Calculations on Lu2Se3 in R-3 with DFT (r2SCAN) yield a D_calc of 7.007 g/cc, an average nearest-neighbor distance ⟨dNN⟩ of 2.774 Å, a cell parameter a of 6.971 Å, a unit cell dimension c of 19.83 Å and a mean Lu-site bond distance (CN = 6) of 2.812 Å. With MEAM (force field), we obtain for Mn2Fe3Ni3 in R-3m a shear modulus (VRH average) of 58.21 GPa, a Young's modulus (Voigt–Reuss–Hill average) of 156.6 GPa, a single-crystal elastic constant C11 of 271.4 GPa, a single-crystal elastic constant C12 of 129.5 GPa, a single-crystal elastic constant C13 of 111.2 GPa and a single-crystal elastic constant C33 of 271.6 GPa. Calculations on BeCdSnO4 in I-4 with evGW0@r2SCAN yield a calculated minimum direct energy gap of 3.747 eV. With DFT (LDA), we obtain for gamma TiAl an electronic DOS in a window of about ±0.2 eV centered on the Fermi energy of 0.911 states/eV per atom and a mean carrier speed at the Fermi energy of 3.675 10⁵ m/s. Calculations on Mg3NbO4 in Cmmm with SevenNet-0 (machine-learned potential) yield a frequency of the highest optical mode at Γ in the computed cell of 567.9 cm-1. With DFT (PBEsol), we obtain for CoCu4Al2 in R-3m a formation enthalpy of -0.09 eV per atom. Calculations on Ti8Fe6IrPt in I4/mmm (-3% biaxial strain parallel to (110)) with DFT (r2SCAN) yield a calculated band gap of 0.00 eV. Calculations on TiCo3Ni2 in Amm2 (at the lattice parameters of FeCo3Ni2) with hybrid DFT (HSE06) yield an electronic DOS in a window of about ±0.2 eV centered on the Fermi energy of 0.359 states/eV per atom, a near-EF spin polarization of -9.60 % and a maximum spin magnetic moment on a single atom of 1.956 μ_B. Calculations on FeBiO4 in I4_1/a (under 1.5 GPa pressure) with PBEsol+DMFT yield a max. long-lived d moment (PM state) of 3.109 μ_B and a maximum equal-time d-shell moment of 3.382 μ_B. Calculations on Al2NP in Pmma with DFT (LDA) (remark: doubtful: it includes the strain energy of another functional's geometry) yield a formation enthalpy of -0.74 eV per atom. With DFT (PBEsol), we obtain for Rb2CaMgSb2 in P-4m2 (-1% uniaxial strain along [001]) a ΔE vs. the undeformed cell of 0.309 meV per atom and a σ_uniaxial (tensile > 0) of -0.260 GPa. With rev-vdW-DF2, we obtain for ordered MoSe0.25Te1.75 in P3m1 (remark: doubtful: two programs disagree under rev-vdW-DF2) a me* of 0.83 m_e. Calculations on ordered Cd0.75Zn0.25S0.75Te0.25 in P3m1 (ε_[11-20] = -1%, uniaxial) with DFT (r2SCAN) yield a ΔE vs. the undeformed cell of 0.431 meV per atom and a σ_uniaxial (tensile > 0) of -0.465 GPa. Calculations on La2InTe in Pmmm with hybrid DFT (HSE06) (remark: doubtful: it includes the strain energy of another functional's geometry) yield a formation enthalpy of -1.15 eV per atom. With WC, we obtain for CrTe2 in C2/m (UUD spin structure) (remark: doubtful) a total energy with respect to the solution started from parallel spins of 44.95 meV per Cr atom. With M11-L, we obtain for ordered KZn0.5Cd0.5As in P-4m2 a harmonic mean of the directional hole effective masses of 0.648 m_e.